Q: What does rev-vdW-DF2 give for BHI2 adsorbed on Mo(110) (remark: this method missed its lab check on binding energies; some starts fell apart, so it may be short-lived)?
A: The harmonic free energy of adsorption at 10 Pa (200 °C) is -0.12 eV, the harmonic free energy of adsorption at 10 Pa (300 °C) is 0.14 eV and the harmonic free energy of adsorption at 10 Pa (400 °C) is 0.39 eV.